Ir on Ga's site in zinc-blende GaSb in F-43m was studied in r²SCAN+rVV10, where its closest iridium–antimony distance, charge state +1 equals 2.55 angstrom, its iridium displacement from the lattice site in the +1 charge state equals 0.00 angstrom, its closest iridium–antimony distance, charge state 0 equals 2.53 angstrom, its iridium displacement from the lattice site in the 0 charge state equals 0.18 angstrom, its closest iridium–antimony distance, charge state -1 equals 2.53 angstrom and its iridium displacement from the lattice site in the -1 charge state equals 0.17 angstrom.